Q: What does SevenNet-l3i5 (machine-learned potential) give for MgAgSe2O6 [C2/m] (-1.2% uniaxial strain along [100])?
A: The energy relative to the unstrained cell is 0.208 meV/atom and the uniaxial stress, positive in tension is -0.356 GPa.